Relaxed structures from a DFT study of these cases:
- an O vacancy with added H near the interface of monoclinic HfO2(001) on amorphous SiO2
- an O vacancy near the interface of monoclinic HfO2(001) on amorphous SiO2

They can include metastable forms and reference structures, such as a clean host or a free molecule. Learned potentials proposed many of the starting structures, and made any amorphous part.

A periodic cell (HHf50O177Si39, charge -1), relaxed in r2SCAN:
267
Lattice="11.4649 0 0 0.1224 11.5557 0 0 0 26.6217" pbc="T T T"
O 10.499 1.848 0.127
O 0.537 4.096 0.073
O 2.89 8.652 0.121
O 7.943 8.835 0.125
O 3.46 11.333 0.097
O 1.169 6.749 0.208
O 6.186 4.171 0.309
O 2.796 2.311 0.522
O 9.656 5.321 0.537
O 0.599 9.333 0.537
O 7.467 0.248 0.674
Hf 5.689 11.413 0.721
O 5.451 7.014 0.819
Hf 3.535 6.79 1.01
Hf 10.004 9.037 1.001
Hf 0.794 2.256 1.242
Hf 7.782 4.505 1.266
Hf 9.14 0.805 1.441
Hf 4.759 3.203 1.397
Hf 0.152 5.607 1.605
Hf 2.431 10.122 1.575
Hf 6.838 7.995 1.707
O 1.211 0.338 1.784
O 8.328 2.701 1.823
O 3.633 4.891 1.754
O 5.875 9.736 1.904
O 10.643 7.373 2.009
O 5.509 1.465 2.38
O 10.155 10.71 2.418
O 7.779 6.182 2.485
O 0.941 3.798 2.555
O 3.323 8.388 2.593
O 8.633 8.698 2.741
O 10.838 1.778 2.754
O 6.319 4.042 2.834
O 1.737 6.308 2.796
O 3.897 10.999 2.779
O 3.587 2.875 3.251
O 10.38 5.156 3.27
O 1.279 9.77 3.288
O 8.197 0.599 3.35
O 5.941 7.617 3.542
Hf 0.237 0.033 3.673
Hf 7.176 2.331 3.727
Hf 2.657 4.639 3.707
Hf 9.52 7.002 3.738
Hf 4.873 9.381 3.777
Hf 4.014 1.077 4.06
Hf 8.687 10.318 4.139
Hf 10.891 3.379 4.185
Hf 6.357 5.704 4.204
Hf 1.812 7.964 4.15
O 1.971 0.818 4.409
O 8.884 3.115 4.494
O 4.353 5.434 4.467
O 6.678 10.092 4.466
O 11.262 7.601 4.557
O 5.918 1.333 5.076
O 1.352 3.673 5.1
O 8.265 5.951 5.14
O 10.583 10.584 5.062
O 3.688 8.281 5.178
O 11.177 1.495 5.33
O 6.628 3.804 5.399
O 2.099 6.122 5.401
O 8.979 8.411 5.381
O 4.399 10.761 5.361
O 3.64 2.06 5.925
O 1.399 9.013 5.925
O 10.543 4.354 6.036
O 8.322 11.221 6.026
O 5.995 6.585 6.08
Hf 1.63 1.774 6.288
Hf 10.88 8.672 6.347
Hf 6.303 10.987 6.348
Hf 8.507 4.059 6.395
Hf 3.965 6.386 6.391
Hf 9.937 0.46 6.736
Hf 5.373 2.76 6.768
Hf 0.819 5.137 6.795
Hf 7.738 7.36 6.816
Hf 3.14 9.694 6.769
O 8.869 2.173 7.037
O 4.383 4.541 7.119
O 6.699 9.115 7.078
O 2.178 11.489 7.055
O 11.347 6.918 7.214
O 6.262 1.053 7.729
O 1.689 3.397 7.696
O 10.925 10.296 7.667
O 8.629 5.668 7.789
O 4.037 7.991 7.775
O 0.134 1.347 7.901
O 7.03 3.655 8.013
O 2.495 5.976 8.02
O 9.379 8.224 8.043
O 4.807 10.555 7.956
O 2.041 9.345 8.52
O 4.31 2.45 8.572
O 9.022 0.188 8.669
O 11.368 4.894 8.688
O 6.698 7.058 8.693
Hf 5.678 8.82 8.943
Hf 1.107 11.162 8.888
Hf 7.985 1.902 8.992
Hf 3.355 4.242 8.972
Hf 10.287 6.585 9.104
Hf 0.207 2.98 9.306
Hf 4.751 0.634 9.366
O 9.633 2.99 9.449
Hf 7.156 5.229 9.449
Hf 9.455 9.838 9.398
Hf 2.511 7.596 9.477
O 2.732 0.254 9.727
O 7.423 9.586 9.656
O 5.114 4.937 9.833
O 0.55 7.254 9.964
O 6.646 0.808 10.341
O 2.096 3.199 10.295
O 11.317 10.206 10.252
O 0.442 1.121 10.437
O 8.991 5.555 10.427
O 4.448 7.739 10.408
O 5.147 10.213 10.525
O 7.32 3.362 10.58
O 2.831 5.635 10.593
O 9.758 8.037 10.774
O 2.149 8.935 11.117
O 4.398 1.601 11.15
O 9.008 10.802 11.205
O 11.307 3.812 11.258
Hf 2.311 1.222 11.545
Hf 9.266 3.578 11.521
O 6.733 6.087 11.508
Hf 4.747 5.94 11.592
Hf 7.093 10.375 11.569
Hf 10.501 0.328 11.721
Hf 0.171 8.418 11.783
Hf 6.311 2.16 11.895
Hf 3.865 9.507 11.948
Hf 1.595 4.6 11.994
Hf 8.472 6.968 12.313
O 7.451 8.65 12.305
O 5.132 3.812 12.516
O 1.498 6.919 12.512
O 3.074 11.201 12.469
O 2.589 2.903 12.823
O 11.125 10.13 12.793
O 0.638 0.702 12.986
O 9.412 4.971 13.024
O 4.022 7.751 13.034
O 7.45 0.481 13.064
O 7.863 2.911 13.087
O 5.519 10.543 13.076
O 3.335 5.399 13.182
O 10.52 7.144 13.19
Si 4.053 3.086 13.514
O 0.525 4.834 13.624
Si 2.736 6.873 13.552
O 4.793 1.567 13.682
Si 8.745 1.636 13.751
H 7.103 0.129 13.922
Si 10.623 5.618 13.904
O 1.564 9.502 14.069
Si 0.621 10.971 14.073
O 8.041 6.863 14.304
Si 5.059 11.553 14.253
O 3.897 3.582 15.003
O 2.285 7.22 15.074
O 3.963 10.819 15.122
O 10.758 10.861 15.091
O 1.45 0.175 15.286
O 6.177 0.197 15.302
O 8.207 1.693 15.366
Si 1.515 8.607 15.44
O 10.435 5.387 15.507
O 8.861 9.03 15.577
Si 8.133 7.572 15.726
O 11.422 8.426 15.815
Si 10.305 9.615 15.987
Si 2.711 10.997 16.125
Si 6.872 1.362 16.223
O 5.894 2.654 16.443
O 6.663 7.777 16.361
Si 4.529 3.539 16.471
O 2.262 9.49 16.583
O 4.734 5.09 16.86
O 8.904 6.774 16.946
Si 10.185 5.801 17.045
O 3.126 0.258 17.404
O 3.384 2.907 17.412
O 10.264 10.068 17.528
O 11.482 6.572 17.641
O 4.47 7.67 17.623
O 7.115 0.72 17.692
Si 5.985 8.269 17.724
O 6.216 9.859 17.816
Si 4.099 6.117 17.941
O 2.513 5.951 18.085
Si 2.922 1.616 18.248
O 9.96 4.595 18.158
O 1.368 1.712 18.654
Si 6.964 11.007 18.68
Si 1.112 6.309 18.787
O 6.562 7.675 19.139
Si 10.014 10.457 19.053
O 4.822 5.7 19.328
O 8.406 10.575 19.303
O 10.661 0.281 19.384
O 3.894 1.589 19.524
Si 10.626 4.305 19.638
O 0.592 5.069 19.69
O 1.274 7.625 19.695
Si 0.27 1.406 19.803
O 5.917 11.317 19.878
O 10.869 2.751 19.978
O 10.683 9.316 20
Si 6.05 6.447 20.055
O 7.289 5.453 20.294
O 1.768 10.065 20.449
Si 0.679 8.852 20.534
Si 4.745 0.752 20.6
O 9.714 4.847 20.866
O 1.092 0.951 21.148
O 5.706 1.769 21.4
Si 8.256 5.004 21.509
O 5.448 6.864 21.514
O 3.733 11.547 21.512
Si 2.134 11.213 21.55
O 5.161 4.234 21.996
O 7.675 3.578 22.089
O 0.539 8.437 22.098
Si 6.165 3.002 22.316
Si 5.013 5.737 22.595
O 8.26 6.174 22.66
O 1.68 10.611 23.008
O 3.531 5.88 23.16
Si 0.734 9.329 23.431
O 6.015 2.431 23.835
O 5.999 5.841 23.875
Si 7.399 6.607 23.986
O 10.762 9.808 23.97
O 10.132 0.705 24.347
O 7.125 8.173 24.26
O 11.227 2.996 24.439
O 1.731 4.652 24.39
O 8.275 10.423 24.521
O 3.519 1.442 24.598
Si 3.23 5.182 24.603
O 1.351 8.432 24.622
O 10.74 5.525 24.77
Si 9.805 10.771 24.824
Si 4.81 2.425 24.896
O 4.174 3.9 24.936
Si 0.341 4.365 25.085
Si 11.091 1.618 25.228
O 8.174 6.031 25.29
Si 7.274 9.414 25.316
O 1.129 1.076 25.681
O 5.947 10.204 25.743
O 3.454 6.214 25.765
Si 9.705 6.236 25.787
Si 2.762 1.103 25.993
O 10.149 7.749 26.013
Si 1.389 8.238 26.22
O 5.242 1.835 26.364
O 9.979 10.777 26.439

A periodic cell (HHf50O177Si39, charge -1), relaxed in r2SCAN:
267
Lattice="11.4649 0 0 0.1224 11.5557 0 0 0 26.6217" pbc="T T T"
O 10.504 1.848 0.126
O 0.54 4.096 0.073
O 2.896 8.653 0.124
O 7.949 8.835 0.123
O 3.465 11.334 0.096
O 1.175 6.75 0.211
O 6.193 4.17 0.304
O 2.802 2.311 0.523
O 9.662 5.322 0.535
O 0.605 9.333 0.541
O 7.475 0.249 0.674
Hf 5.697 11.416 0.715
O 5.458 7.013 0.823
Hf 3.541 6.791 1.01
Hf 10.01 9.039 0.999
Hf 0.8 2.258 1.24
Hf 7.787 4.508 1.261
Hf 9.148 0.807 1.441
Hf 4.765 3.204 1.392
Hf 0.157 5.608 1.603
Hf 2.437 10.126 1.574
Hf 6.844 8 1.706
O 1.214 0.339 1.782
O 8.334 2.704 1.821
O 3.638 4.891 1.753
O 5.88 9.741 1.903
O 10.645 7.373 2.006
O 5.515 1.468 2.375
O 10.161 10.713 2.418
O 7.786 6.185 2.482
O 0.948 3.801 2.554
O 3.331 8.391 2.596
O 8.639 8.703 2.742
O 10.844 1.782 2.754
O 6.324 4.048 2.829
O 1.744 6.311 2.794
O 3.902 11.003 2.78
O 3.598 2.882 3.252
O 10.386 5.158 3.271
O 1.288 9.775 3.29
O 8.204 0.602 3.352
O 5.951 7.623 3.544
Hf 0.245 0.037 3.672
Hf 7.182 2.336 3.722
Hf 2.665 4.643 3.705
Hf 9.524 7.004 3.735
Hf 4.88 9.387 3.777
Hf 4.02 1.082 4.057
Hf 1.822 7.966 4.146
Hf 8.696 10.322 4.14
Hf 10.896 3.382 4.184
Hf 6.363 5.707 4.199
O 1.974 0.833 4.402
O 8.891 3.119 4.494
O 4.359 5.445 4.463
O 11.269 7.608 4.547
O 6.686 10.097 4.467
O 5.923 1.34 5.066
O 1.357 3.679 5.098
O 8.27 5.953 5.138
O 10.59 10.588 5.061
O 3.696 8.288 5.18
O 11.178 1.495 5.334
O 6.635 3.812 5.39
O 2.106 6.13 5.399
O 8.985 8.412 5.381
O 4.405 10.766 5.362
O 3.645 2.063 5.926
O 1.408 9.01 5.925
O 10.55 4.352 6.04
O 8.334 11.217 6.038
O 6.001 6.595 6.08
Hf 1.634 1.78 6.287
Hf 10.891 8.675 6.335
Hf 6.312 10.994 6.345
Hf 8.514 4.061 6.395
Hf 3.97 6.401 6.389
Hf 9.948 0.464 6.741
Hf 5.379 2.776 6.756
Hf 0.827 5.143 6.789
Hf 7.738 7.364 6.811
Hf 3.145 9.7 6.771
O 8.866 2.164 7.032
O 2.163 11.486 7.035
O 4.386 4.556 7.111
O 6.717 9.127 7.091
O 11.342 6.922 7.205
O 6.264 1.069 7.705
O 1.692 3.403 7.693
O 10.915 10.293 7.662
O 8.633 5.68 7.783
O 4.048 8.002 7.782
O 0.131 1.35 7.906
O 7.033 3.672 7.999
O 2.498 5.989 8.017
O 9.381 8.231 8.047
O 4.819 10.56 7.954
O 2.042 9.356 8.523
O 4.326 2.475 8.565
O 9.039 0.189 8.734
O 11.388 4.915 8.684
O 6.714 7.078 8.703
Hf 1.107 11.173 8.888
Hf 8 1.919 8.99
Hf 3.365 4.262 8.971
Hf 5.702 8.839 8.958
Hf 10.294 6.583 9.103
Hf 4.759 0.652 9.327
Hf 0.206 2.999 9.304
O 9.632 3.047 9.407
Hf 7.163 5.236 9.447
Hf 9.451 9.812 9.37
Hf 2.522 7.601 9.474
O 2.739 0.293 9.669
O 7.423 9.656 9.692
O 5.123 4.949 9.839
O 0.545 7.263 9.967
O 11.279 10.268 10.241
O 6.65 0.82 10.293
O 2.11 3.232 10.29
O 0.487 1.163 10.439
O 8.99 5.588 10.424
O 4.449 7.762 10.415
O 5.117 10.235 10.54
O 7.344 3.367 10.562
O 2.842 5.657 10.599
O 9.761 8.081 10.782
O 4.395 1.594 11.125
O 2.124 8.915 11.111
O 11.312 3.834 11.247
O 9.033 10.692 11.388
Hf 2.356 1.249 11.508
Hf 9.26 3.594 11.519
O 6.728 6.123 11.519
Hf 4.743 5.935 11.611
Hf 6.953 10.459 11.641
Hf 10.549 0.437 11.736
Hf 0.192 8.4 11.795
Hf 6.304 2.16 11.89
Hf 1.599 4.6 11.999
Hf 3.835 9.496 11.959
H 9.362 10.046 12.049
Hf 8.448 6.997 12.335
O 7.509 8.737 12.327
O 2.974 11.175 12.387
O 5.124 3.821 12.528
O 1.492 6.898 12.521
O 2.596 2.898 12.829
O 11.068 10.134 12.763
O 7.209 0.557 12.91
O 0.576 0.724 13.031
O 7.913 2.878 13.031
O 9.402 4.991 13.014
O 4.008 7.728 13.03
O 5.43 10.46 13.109
O 3.326 5.385 13.199
O 10.515 7.152 13.198
Si 4.061 3.071 13.531
O 0.512 4.822 13.62
Si 2.728 6.855 13.565
Si 8.553 1.422 13.652
O 4.795 1.555 13.659
Si 10.617 5.617 13.903
O 1.497 9.485 14.044
Si 0.557 10.963 14.091
Si 5.007 0.001 14.277
O 8.008 6.861 14.307
O 3.92 3.562 15.022
O 3.89 10.884 15.019
O 2.274 7.22 15.076
O 10.692 10.822 15.083
O 1.371 0.151 15.31
O 8.158 1.612 15.295
Si 1.507 8.61 15.436
O 6.069 0.173 15.458
O 10.436 5.394 15.506
O 8.853 8.982 15.623
Si 8.107 7.538 15.749
O 11.427 8.421 15.849
Si 10.288 9.589 16.016
Si 2.702 11.016 16.087
Si 6.871 1.338 16.235
O 6.638 7.757 16.375
O 5.941 2.677 16.474
Si 4.565 3.54 16.489
O 2.292 9.495 16.544
O 4.739 5.103 16.861
O 8.863 6.71 16.957
Si 10.172 5.774 17.051
O 3.122 0.272 17.367
O 3.418 2.916 17.435
O 10.269 10.064 17.548
O 4.459 7.682 17.647
O 7.167 0.732 17.722
O 11.452 6.565 17.66
Si 5.98 8.273 17.741
O 6.246 9.856 17.829
Si 4.091 6.122 17.943
O 2.502 5.954 18.069
Si 2.936 1.613 18.24
O 9.971 4.556 18.154
O 1.383 1.717 18.655
Si 6.991 11.012 18.69
Si 1.105 6.303 18.785
O 6.559 7.668 19.149
Si 10.026 10.455 19.074
O 4.804 5.701 19.335
O 8.424 10.569 19.333
O 10.684 0.275 19.395
O 3.899 1.551 19.521
Si 10.634 4.288 19.64
O 0.597 5.06 19.691
O 1.277 7.616 19.696
Si 0.292 1.401 19.808
O 5.939 11.306 19.89
O 10.886 2.741 20
O 10.697 9.313 20.019
Si 6.042 6.439 20.057
O 7.279 5.44 20.293
Si 0.694 8.843 20.541
O 1.787 10.052 20.457
Si 4.758 0.735 20.603
O 9.712 4.841 20.856
O 1.12 0.944 21.15
O 5.708 1.768 21.398
Si 8.255 4.997 21.502
O 5.451 6.86 21.52
O 3.754 11.53 21.525
Si 2.155 11.202 21.554
O 5.164 4.229 22.003
O 7.679 3.573 22.089
O 0.556 8.426 22.106
Si 6.17 2.997 22.314
Si 5.017 5.733 22.599
O 8.262 6.168 22.655
O 1.693 10.606 23.014
O 3.536 5.878 23.165
Si 0.746 9.325 23.433
O 6.021 2.426 23.834
O 6.004 5.839 23.88
Si 7.405 6.604 23.981
O 10.773 9.806 23.971
O 10.139 0.703 24.346
O 7.133 8.17 24.258
O 11.228 2.997 24.44
O 1.738 4.646 24.395
O 8.284 10.421 24.519
O 3.523 1.442 24.597
Si 3.236 5.179 24.607
O 1.36 8.429 24.626
O 10.749 5.528 24.769
Si 9.814 10.769 24.822
Si 4.816 2.423 24.893
O 4.181 3.898 24.943
Si 0.346 4.365 25.085
Si 11.096 1.619 25.227
O 8.182 6.03 25.287
Si 7.282 9.412 25.312
O 1.134 1.081 25.683
O 5.956 10.204 25.741
O 3.46 6.212 25.768
Si 9.712 6.238 25.784
Si 2.767 1.104 25.993
O 10.155 7.751 26.012
Si 1.395 8.238 26.223
O 5.248 1.833 26.362
O 9.987 10.777 26.438

A periodic cell (HHf50O177Si39, charge +3), relaxed in HSE06:
267
Lattice="11.4649 0 0 0.1224 11.5557 0 0 0 26.6217" pbc="T T T"
O 0.517 4.064 0.005
O 10.459 1.821 0.058
O 2.865 8.627 0.051
O 7.923 8.852 0.094
O 3.42 11.303 0.074
O 1.182 6.712 0.199
O 6.068 4.129 0.274
O 2.745 2.274 0.48
O 9.627 5.253 0.542
O 0.57 9.278 0.468
O 7.425 0.264 0.571
Hf 5.663 11.394 0.589
O 5.46 6.995 0.712
Hf 3.547 6.764 0.852
Hf 9.976 9.003 0.923
Hf 0.746 2.219 1.166
Hf 7.686 4.492 1.179
Hf 9.089 0.79 1.35
Hf 4.649 3.17 1.334
Hf 0.095 5.569 1.536
Hf 2.366 10.079 1.504
Hf 6.792 8.006 1.634
O 3.556 4.903 1.731
O 1.154 0.301 1.759
O 8.253 2.692 1.783
O 5.793 9.732 1.851
O 10.598 7.344 1.988
O 5.418 1.45 2.342
O 7.703 6.162 2.426
O 10.079 10.69 2.368
O 0.856 3.762 2.505
O 3.233 8.34 2.534
O 10.777 1.735 2.709
O 8.576 8.664 2.708
O 6.256 4.025 2.792
O 1.596 6.253 2.83
O 3.783 10.945 2.785
O 8.088 0.549 3.241
O 3.465 2.831 3.187
O 10.285 5.107 3.217
O 1.184 9.717 3.229
O 5.842 7.576 3.455
Hf 7.085 2.278 3.616
Hf 2.566 4.607 3.636
Hf 0.286 11.532 3.598
Hf 9.453 6.952 3.657
Hf 4.781 9.336 3.697
Hf 3.912 1.043 3.979
Hf 8.615 10.304 4.048
Hf 10.802 3.342 4.096
Hf 6.269 5.686 4.107
Hf 1.713 7.923 4.069
O 1.878 0.757 4.416
O 6.601 10.034 4.439
O 8.799 3.004 4.497
O 4.268 5.379 4.451
O 11.168 7.563 4.555
O 5.799 1.305 5.021
O 10.48 10.552 5.029
O 1.241 3.622 5.078
O 8.153 5.924 5.085
O 3.574 8.241 5.125
O 11.097 1.47 5.337
O 4.319 10.71 5.34
O 6.54 3.766 5.365
O 2.002 6.056 5.396
O 8.897 8.379 5.383
O 3.532 2.052 5.866
O 10.432 4.376 5.92
O 1.3 8.988 5.889
O 8.22 11.327 5.901
O 5.9 6.589 6.014
Hf 1.544 1.731 6.237
Hf 6.225 10.971 6.244
Hf 8.426 4.051 6.277
Hf 3.877 6.344 6.292
Hf 10.804 8.609 6.294
Hf 9.835 0.451 6.654
Hf 5.254 2.733 6.659
Hf 0.706 5.031 6.715
Hf 7.633 7.341 6.731
Hf 3.035 9.669 6.685
O 4.298 4.517 7.125
O 6.635 9.117 7.065
O 2.077 11.465 7.088
O 8.937 2.279 7.187
O 11.22 6.809 7.195
O 10.793 10.306 7.633
O 6.147 1.06 7.676
O 1.573 3.342 7.71
O 8.484 5.649 7.733
O 3.917 7.962 7.713
O 4.712 10.531 7.941
O 0.017 1.281 7.993
O 6.928 3.617 7.985
O 2.375 5.897 7.994
O 9.308 8.17 8.084
O 8.738 0.128 8.486
O 4.167 2.397 8.505
O 1.918 9.293 8.467
O 11.051 4.643 8.609
O 6.565 7.022 8.65
Hf 7.815 1.903 8.895
Hf 3.229 4.168 8.89
Hf 5.589 8.795 8.861
Hf 1.018 11.106 8.877
Hf 10.156 6.437 8.992
Hf 9.333 9.91 9.221
Hf 4.629 0.603 9.278
Hf 6.974 5.181 9.344
Hf 2.42 7.522 9.291
Hf 0.043 2.832 9.38
O 7.363 9.492 9.624
O 2.639 0.189 9.746
O 4.969 4.93 9.829
O 0.434 7.12 9.816
O 9.518 2.442 10.024
O 11.176 10.011 10.211
O 6.53 0.864 10.288
O 1.891 3.159 10.32
O 8.811 5.351 10.329
O 4.303 7.732 10.316
O 5.102 10.199 10.531
O 0.349 0.926 10.62
O 7.171 3.349 10.58
O 2.681 5.598 10.603
O 9.634 7.718 11.046
O 2.023 8.85 11.008
O 8.926 10.914 11.042
O 4.223 1.688 11.057
O 11.136 3.955 11.303
Hf 7.043 10.448 11.403
Hf 9.073 3.762 11.541
Hf 11.552 8.312 11.526
Hf 2.261 1.146 11.571
Hf 4.6 5.935 11.566
O 6.594 6.144 11.592
Hf 3.7 9.389 11.779
Hf 5.986 2.184 11.854
Hf 1.48 4.551 11.888
Hf 10.633 11.39 12.016
Hf 8.174 7.138 12.406
O 7.117 8.792 12.392
O 3.236 11.146 12.405
O 4.952 3.98 12.5
O 1.148 6.878 12.656
O 6.079 0.146 12.832
O 2.463 2.936 12.827
O 10.918 9.656 12.795
O 3.804 7.669 12.902
O 7.747 2.652 12.97
O 0.745 0.53 13.104
O 9.473 5.27 13.054
O 3.067 5.365 13.209
O 9.253 0.605 13.391
Si 3.866 3.353 13.581
Si 2.519 6.872 13.555
O 4.716 1.899 13.713
O 10.053 2.976 13.811
O 0.508 4.647 13.902
Si 8.787 1.962 14.072
Si 5.307 0.449 14.236
Si 10.333 4.523 14.22
O 1.716 9.728 14.22
O 8.386 7.211 14.356
Si 1.075 11.242 14.467
H 1.054 4.431 14.669
O 4.42 10.955 14.893
O 3.713 3.72 15.108
O 2.307 7.336 15.077
O 11.153 11.063 15.272
O 2.008 0.434 15.439
O 6.393 0.662 15.362
O 8.338 2.144 15.618
Si 1.814 8.805 15.578
O 10.249 4.752 15.785
O 9.268 9.206 15.75
Si 8.528 7.766 15.86
Si 3.337 11.129 16.115
O 0.358 8.733 16.238
Si 10.643 9.866 16.249
Si 6.951 1.747 16.411
O 5.939 3.016 16.468
Si 4.493 3.765 16.537
O 7.077 7.86 16.532
O 2.851 9.63 16.513
O 4.633 5.342 16.763
O 9.373 6.837 16.895
Si 10.375 5.62 17.179
O 3.731 0.436 17.36
O 0.419 6.167 17.387
O 3.486 3.053 17.563
O 4.797 7.853 17.677
O 10.452 10.466 17.699
O 7.109 1.028 17.834
Si 6.318 8.413 17.842
O 6.545 10.007 17.795
Si 4.337 6.332 18.01
Si 3.187 1.656 18.32
O 2.792 6.277 18.404
O 10.066 4.702 18.478
O 1.621 1.484 18.645
Si 7.072 11.216 18.738
Si 1.248 6.466 18.767
O 5.267 5.737 19.178
Si 10.113 10.808 19.231
O 6.84 7.829 19.273
O 1.017 7.948 19.33
O 8.514 10.924 19.392
O 10.737 0.626 19.577
O 4.05 1.669 19.658
Si 0.569 1.514 19.9
Si 10.879 4.465 19.902
O 0.7 5.445 19.882
O 5.947 11.306 19.878
O 11.463 2.993 20.07
Si 6.344 6.516 20.093
O 10.703 9.65 20.181
O 7.592 5.557 20.392
Si 0.694 9.01 20.486
O 1.88 10.126 20.45
Si 4.87 0.75 20.699
O 1.335 1.004 21.241
O 9.926 4.776 21.16
O 5.908 1.699 21.471
O 5.548 6.826 21.479
Si 2.283 11.202 21.612
O 3.882 11.514 21.593
Si 8.421 4.999 21.666
O 5.26 4.187 21.905
O 0.634 8.422 21.998
O 7.769 3.585 22.173
Si 6.266 2.993 22.343
Si 5.056 5.677 22.512
O 8.346 6.141 22.83
O 3.548 5.795 23.018
O 1.762 10.55 23.022
Si 0.777 9.275 23.368
O 5.977 5.766 23.842
O 6.01 2.469 23.864
O 10.805 9.77 23.905
Si 7.353 6.542 24.055
O 10.125 0.659 24.283
O 1.645 4.747 24.296
O 7.077 8.106 24.284
O 11.253 2.946 24.369
O 8.293 10.345 24.439
O 3.487 1.387 24.548
Si 3.181 5.165 24.471
O 1.325 8.334 24.561
O 10.619 5.432 24.745
Si 9.818 10.717 24.741
Si 4.75 2.409 24.843
O 4.047 3.85 24.874
Si 0.3 4.338 25.014
Si 11.071 1.581 25.159
Si 7.271 9.388 25.255
O 8.056 5.972 25.42
O 3.447 6.201 25.631
O 1.095 1.044 25.672
O 5.941 10.186 25.661
Si 9.633 6.156 25.785
Si 2.733 1.066 25.944
O 10.099 7.662 26.004
Si 1.369 8.183 26.155
O 5.154 1.806 26.323
O 9.96 10.732 26.369
